First-principles data

At the HSEsol level, a (11-20) slab of CdHgSSe (R3m) (6.4 Å film) shows a calculated minimum direct energy gap of 1.958 eV. At the LDA level, the (0001) surface of α-quartz GeO2 (P3221) (9.4 Å film) shows a mean nearest-neighbor separation of 1.736 angstrom, a film thickness measured between the outermost atomic centers of 7.297 angstrom and a shortest interatomic distance of 1.715 angstrom.